compound  space group  system  functional  result
AuSbAsCl  P3m1  pressure: 2 GPa  PBE+D3(BJ)  lattice parameter a 3.665 Å; c lattice constant 22.54 Å; density 8.150 g cm⁻³; avg. NN distance rNN 2.728 Å; minimum distance from As to its nearest neighbors 2.601 Å; longest As–neighbour distance in the first coordination sphere 2.821 Å
PbSiN2  P3m1  -  PBE+D3(BJ)  lattice parameter a 3.123 Å; c lattice constant 7.130 Å; density 7.258 g cm⁻³; avg. NN distance rNN 1.889 Å